A Si atom (bonded to 1 H at 1.63 Å, 1 O at 1.64 Å and 2 Si at 2.35 Å; bonded to the added H; 2.8 Å into the Si from the interface) at a regular Si-Si bond with added H (charge +1; 1.9 Å into the Si from the interface) in a stack of (001)Si/SiO2 structure (model no. 2) was studied in hybrid DFT (HSE06) (remark: one small model of the interface), where its intrinsic-atomic-orbital (IAO) charge of Si (ground state) equals 0.78 e.